We ran transition-state theory on HSE06-D3(BJ)//r²SCAN+rVV10 on the reaction O-H* + MoO2Cl2 → O-MoO2Cl* + HCl at a full inhibitor layer of butylphosphonic acid (bound by BuPO3H2 + OH* → PC4H10O3* + H2O; 3.4 per nm²), less one molecule per cell, on amorphous SiO2 surface with an OH density of 4.1 nm⁻² (1.45 nm² cell, gas at 10 Pa) (remark: not checked against measurements; an unconfirmed saddle; one patch of a glass that a learned potential made; the separated products may be too high; the slab has a lower form; with estimated vibrations) and found that its log10 of the net rate per site in s⁻¹, ignoring competing reactions (250 °C) is 1.9, its log10 of the net rate per site in s⁻¹, ignoring competing reactions (400 °C) is 1.5 and its log10 of the net rate per site in s⁻¹, ignoring competing reactions (550 °C) is 1.2. When the reaction O-H* + Mo(NtBu)2(NMe2)2 → O-Mo(NtBu)(NHtBu)(NMe2)2* (Mo(NtBu)2(NMe2)2 = bis(tert-butylimido)bis(dimethylamido)molybdenum) on β-Si3N4(0001) with 6.0 OH/nm² and 6.0 NH/nm² (1.50 nm² cell, gas at 10 Pa) is calculated with transition-state theory on HSE06-D3(BJ)//r²SCAN+rVV10 (remark: r2SCAN+rVV10 missed its lab check on sticking probabilities; a lower path may exist; the product can fall back, so it assumes a further step that takes 1 s; the slab has a lower form; with estimated vibrations), the log10 of the net rate per site in s⁻¹, ignoring competing reactions (150 °C) is -4.3, the log10 of the net rate per site in s⁻¹, ignoring competing reactions (250 °C) is -6.9, the log10 of the net rate per site in s⁻¹, ignoring competing reactions (350 °C) is -8.6 and the log10 of the net rate per site in s⁻¹, ignoring competing reactions (450 °C) is -9.9.